DFT-r2SCAN gives Cr₄O (C222, #21) a smallest commensurate supercell area on Fe(001) with at most 2% strain of 82 Å² and a lattice mismatch strain with Fe(001) at the best simple match of 6.9 %.